At the PBE level, CaZn2As2 in P-3m1 (with the lattice vectors of SrZn2As2) shows a ⟨dNN⟩ of 2.689 Å and an average distance from the Ca site to its 6 nearest neighbors of 3.123 Å.

At the PBEsol level, ordered Hf0.25Ti0.75Si in Pm shows an average volume per atom of 15.1 A^3/atom.